Simulation summary

LiCa₇Mg₁₆F₄₈ (112̄) [P1, no. 1]; DFT-r2SCAN (remark: may be polar); surface formation energy 0.7 J/m2
BaBeO2 [Cmce], (010) surface; band alignment in G0W0 (on r2SCAN's bands); IP (G0W0, most stable surface) 6.39 eV; depth of the G0W0 quasiparticle conduction band edge below the vacuum level -0.06 eV